DFT results

La2MgPtO6 (R-3); DFT (r2SCAN); shear modulus: 72.6 GPa; Young's modulus: 190 GPa; Poisson ratio: 0.31; density: 7.95 g/cm³; hydrostatic bulk modulus: 162 GPa; universal anisotropy index: 0.36
LaTlP$_2$S$_6$ (P2$_1$/c); r²SCAN+rVV10; shear modulus: 13.1 GPa; Young's modulus: 34.3 GPa; Poisson ratio: 0.31; density: 4.13 g/cm³; hydrostatic bulk modulus: 29.6 GPa; universal anisotropy index: 1.5
SnInAsSe (P3m1); r²SCAN+rVV10; shear modulus: 18.3 GPa; Young's modulus: 45.8 GPa; Poisson ratio: 0.25; density: 5.52 g/cm³; hydrostatic bulk modulus: 25.3 GPa; universal anisotropy index: 2.5
Mg3O(CO3)2 (I-42m); DFT (r2SCAN); shear modulus: 39.1 GPa; Young's modulus: 101 GPa; Poisson ratio: 0.28; density: 2.20 g/cm³; hydrostatic bulk modulus: 77.8 GPa; universal anisotropy index: 0.14